Simulation summary

1. SnPb3O4, 2D form: DFT-PBEsol (remark: doubtful) ionization energy 5.03 eV
2. Ga2PSb (P-4m2), neutral vacancy on the Sb sublattice, biaxially strained by +1% in the (001) plane, cell of 32 atoms: DFT-PBEsol average outward relaxation of the first-neighbor shell around the defect -0.477 angstrom, maximum displacement of a host atom from its unrelaxed position 0.679 angstrom